First-principles data

underdense amorphous InGaZnO4 of density 5.24 g/cm³, In atom (neighbours O at 2.08, 2.09, 2.12 and 2.23 Å; H at 1.84 Å; nearest metal Zn at 2.92 Å; 1.84 Å from the defect) at interstitial H (charge -1; as H on metal; nearest metals In at 1.8 Å, In at 1.9 Å, Zn at 2.8 Å, Zn at 3.0 Å and Zn at 3.3 Å) by r2SCAN (remark: not checked against measurements; a learned potential made the glass; usually not the lowest form at this charge; includes a lasting rearrangement of the glass; without the cell's charged background, about 0.2 eV higher per unit of positive charge; with the core hole its sign may differ) -> initial-state In 1s core-level binding energy shift relative to the In average in the defect-free film -0.39 eV, initial-state ΔBE(In 1s) vs. the same atom without the defect -0.18 eV